crystal & space group & theory & computed band gap Eg [eV] \\
\hline
RbRhHg3 & P63/mmc & r2SCAN+rVV10 & 0.00 \\